## Nb4InB2P in P-6m2
PBEsol+DMFT results
calculated E_gap: 0.00 eV

## Al3GaAs2Sb2 in C2
MACE-MPA-0 (machine-learned potential) results
formation enthalpy: -0.29 eV atom⁻¹

## tetragonal silver cadmium lead oxide (Ag₂CdPbO₄) in I4̄2m
HSEsol results
average volume per atom: 16.6 Å³ per atom

## monoclinic calcium magnesium telluride (CaMg₂Te₃) in C2/m
PET-OMAD-S (machine-learned potential) results
average volume per atom: 27.4 Å³ per atom